First-principles data

When RaSrMg2Se4 [Cm] is calculated with PBEsol, the maximum longitudinal piezoelectric constant e33 is 0.34 C/m², the hydrostatic piezoelectric coefficient dh is 6.0 pC/N, the max. k_t² is 2.0 %, the highest e31,f of a substrate-clamped film is 0.46 C/m² and the (e31,f²/ε)_max is 1.9 GPa.